- CsCl-type TiRu, In replacing Ti (In_Ti), 1 of 16 replaced: DFT-r2SCAN average DOS within approximately ±0.4 eV of the Fermi level 0.227 states/eV per atom
- HfAuIn (I4/mmm), neutral In on the Hf site (In_Hf), 30-atom supercell, referenced to the pure elements: DFT-r2SCAN energy of formation 1.0 eV
- NbCuAl2 (P4/mmm), Zn substituting for Cu, 1 in 8: DFT-HSE06 (remark: doubtful: it includes the strain energy of another functional's geometry) ΔE_sub 0.0 eV
- Mg₃YSc₃ (P6₃/m), (0001) face, 10.5 Å thick film: DFT-HSE06 calculated bandgap 0.0 eV
- Ba₂Pd₄ZnAs₃ (P4̄m2), Pt replacing Pd (Pt_Pd) (site 2 of 3), 1 of 16 replaced: DFT-PBEsol (remark: doubtful: the cells may differ in a second way, such as a distortion that only some of them made, so their differences needn't come from the stated change) ΔE_sub 0.1 eV
- IrBiO4 (P-1): DFT-PBEsol average DOS within approximately ±0.4 eV of the Fermi level 0.561 states/eV per atom
- ZrTi₂C₃ (I4/mmm), B replacing C (B_C) (next to 2 Ti and 4 Zr), 1 of 15 replaced: DFT-PBEsol average DOS within approximately ±0.4 eV of the Fermi level 0.173 states/eV per atom
- Mg2Cd2HgTe5 (Imm2), (100) surface, 4.6 Å film: WC (remark: doubtful: it includes the strain energy of another functional's geometry) E_surf 0.3 J/m^2
- Pt2ZnGe2 (P-3m1): LDA (VWN) average DOS within approximately ±0.2 eV of the Fermi level 0.422 states/eV per atom
- 3R-AgGaO₂, Cr replacing Ga (Cr_Ga), 14.3% Cr-doped: DSH calculated largest gap near EF 2.611 eV, calculated gap between the highest occupied and lowest unoccupied levels 2.611 eV, total spin moment per cell 3 μ_B, largest local spin magnetic moment μ_spin 2.971 μ_B [measured: undoped AgGaO2 (α, delafossite, R-3m): band gap 2.38 eV]
- LiLuTe₂ (P3̄m1), (112̄0) face, 4.2 Å thick film: HSEsol calculated smallest direct gap 2.510 eV
- SrAu₃Ge (C2/m), neutral Au on the Ge site (Au_Ge), periodic cell with 30 atoms: DFT-HSE06 average DOS within approximately ±0.4 eV of the Fermi level 0.292 states/eV per atom